* Na(BH4)2 (P-3m1, no. 164): r2SCAN meta-GGA calculated bandgap energy 0.00 eV
* SrZnB4 (Cmmm, no. 65): r2SCAN+rVV10 E_f -0.04 eV/atom
* Na5Ni3F18 (C2): HSE06 hybrid DFT E_f -2.07 eV/atom
* GdTi2B6 (Pmma): DFT (PBE) volume per atom 10.0 Å3/atom
* LiAgTe (I4/mmm, no. 139): HSE06 hybrid DFT calculated bandgap energy 2.27 eV
* La2Cd3Sn3 (R-3m, no. 166): DFT (PBEsol) theoretical density 7.88 g/cm^3, density of states at the Fermi energy 0.43 per eV per atom
* ThMnCoAs2 (I4/mmm, no. 139): r2SCAN meta-GGA E_f -0.74 eV/atom
* Ti5CuAs3 (P6_3/mcm, no. 193): r2SCAN meta-GGA E_f -0.83 eV/atom